| Formula | Symmetry | System | Functional | Mean lattice thermal conductivity in r2SCAN at 300 K [W/(m K)] | Lattice thermal conductivity in its worst direction at 300 K by the Boltzmann equation in r2SCAN [W/(m K)] | Ratio of the best direction's lattice thermal conductivity to the worst's at 300 K by the Boltzmann equation in r2SCAN | Mean width of the phonons, as a share of their frequency, at 300 K by the Boltzmann equation in r2SCAN [%] | Share of the lattice thermal conductivity that is tunnelling between modes at 300 K by the Boltzmann equation in r2SCAN [%] |
|---|---|---|---|---|---|---|---|---|
| Ba4Ta2O9 | P321 | temperature: 300 | Boltzmann equation in r²SCAN | 1.4 | 1.36 | 1.10 | 3.96 | 30.27 |